Computed values

Task: estimate the r2SCAN+U result for monoclinic ZnMn₁₅O₄F₂₄ (#8).
Answer: density 4.45 g/cm3 and decomposition energy ΔEd (compound minus competing phases) 17 meV atom⁻¹

Q: What does RPBE give for orthorhombic lanthanum manganese germanide LaMn₆Ge₆(001) (#65)?
A: The RPBE-calculated hydrogen adsorption energy ΔE_H* is -0.44 eV, the RPBE-calculated nitrogen adsorption energy ΔE_N* is -0.79 eV and the RPBE adsorption energy difference E_ads(H) − E_ads(N) is 0.35 eV.

Q: What does HSE06 give for monoclinic Sn₄SCl₆ (#8)?
A: The calculated band-gap energy is 2.74 eV.

Task: estimate the PBEsol result for tetragonal Sc-Mo compound Sc₅Mo₂ (#139).
Answer: G 40 GPa and E 102 GPa

Task: estimate the r²SCAN result for interstitial S in MnCo10B3 (Fm-3m).
Answer: S–host binding energy for a single guest atom -0.43 eV, relaxation volume Ω_rel of an interstitial sulfur atom 5.5 Å³ and ΔM_tot of the cell on adding one S atom -1.74 μ_B

Task: estimate the r²SCAN result for the (331) surface of La2Rh6P (Fm-3m).
Answer: surface formation energy 1.70 J m-2

Task: estimate the r2SCAN+rVV10 result for YMgCo2Ni2 (Imm2).
Answer: bulk modulus K 126 GPa

Task: estimate the r²SCAN result for triclinic Fe-Al compound Fe₇Al₁₂ (#2).
Answer: formation energy of the most stable exchange antisite pair 0.31 eV

Q: What does r²SCAN give for tetragonal Li-Pd-Tl compound LiPd₂Tl (#139)?
A: The cell volume per atom is 16.2 Å^3/atom.

Q: What does r²SCAN give for an interstitial Al atom in cubic Fe-Ni compound FeNi₇ (#225)?
A: The ΔM_tot of the cell on adding one Al atom is -1.42 μ_B.

Q: What does r²SCAN give for monoclinic CaLaMgNbO₆ (#7) (spin polarisation off)?
A: The cell volume per atom is 12.3 Å^3/atom.

Q: What does PBE0 give for trigonal Sr₃PrMg₈(PO₄)₈ (#143) (remark: 4f moments left out; the magnetic order is undecided)?
A: The largest atom-resolved magnetic moment is 0.10 μ_B and the μ_0M_s is 0.02 T.

Task: estimate the r2SCAN+rVV10 result for monoclinic Sb₄Te₃Se₃ (#8).
Answer: cell volume per atom 30.1 Å^3/atom

Q: What does r²SCAN give for orthorhombic Tm-Ir-Cu compound Tm₂Ir₂Cu (#71)?
A: The formation energy of the most stable exchange antisite pair is 0.60 eV.

Q: What does a hydrogen-like model (on r2SCAN's band mass) give for C on P's site in Cd2Ge2AsP3 (C2) (remark: a hydrogen-like estimate)?
A: The acceptor transition level relative to the valence band maximum is 0.02 eV and the depth of the defect's deepest level from the nearer band edge is 0.02 eV.

Q: What does HSE06 give for chalcopyrite CuInSe₂?
A: The magnetic moment per atom is 0.00 μB per atom.